amorphous InGaZnO4, O atom (bonded to 3 In and 1 Zn; 2.75 Å from the defect) at an O vacancy (charge +2; the missing O was bonded to 3 In and 1 Zn; nearest metals Zn at 1.7 Å, In at 2.2 Å, In at 2.3 Å, Ga at 3.1 Å and Ga at 3.3 Å) by LAK on r²SCAN geometries (remark: such values missed their lab check; a learned potential made the glass; includes a lasting rearrangement of the glass) → ¹⁷O quadrupole coupling constant (C_Q) 3.12 MHz